r²SCAN+D3(BJ)-ATM gives the point defect V_Pd^0 in PdAu6 (#123) (28-atom cell) a mean density of states in a window of roughly ±0.4 eV centred on E_F of 0.269 states/eV per atom.
vdW-DF-cx predicts that BaTaIr (#129) has a mean density of states in a window of roughly ±0.4 eV centred on E_F of 0.896 states/eV per atom.
r²SCAN+SOC predicts that Sr2Ca2La4In7Sn (#8) (close pair) has a mean density of states in a window of roughly ±0.4 eV centred on E_F of 0.598 states/eV per atom.
DFT (PBEsol) gives Ga substituting for Ge (site 1 of 3) in MnFe6Ge6 (P6/mmm) (5.56% Ga) a mean density of states in a window of roughly ±0.4 eV centred on E_F of 0.846 states/eV per atom, a spin polarisation near the Fermi level of -48.51 %, a total spin magnetic moment of the cell of 37.23 μ_B and a largest single-site spin moment (m_max) of 3.647 μ_B.
r2SCAN meta-GGA gives the point defect Sn_Ca^0 (site 1 of 2) in Ca2SnBiO6 (#146) (30-atom cell) (remark: doubtful: the average over energy may be far from the value at the Fermi level itself, and can even change the other way) a mean density of states in a window of roughly ±0.4 eV centred on E_F of 0.085 states/eV per atom.
TM gives the point defect In_Mg in Mg2YPt9 (#123) (1 in 4) a mean density of states in a window of roughly ±0.4 eV centred on E_F of 0.736 states/eV per atom.
v2-sregTM gives Ti2MnIn (#123) a mean density of states in a window of roughly ±0.4 eV centred on E_F of 0.564 states/eV per atom.
r2SCAN meta-GGA gives the point defect V_Pd^0 (next to 4 Hf and 8 Pd) in HfFePd6 (#123) (32-atom cell) a mean density of states in a window of roughly ±0.4 eV centred on E_F of 0.480 states/eV per atom, a spin polarisation near the Fermi level of -20.78 %, a total spin magnetic moment of the cell of 17.45 μ_B and a largest single-site spin moment (m_max) of 3.666 μ_B.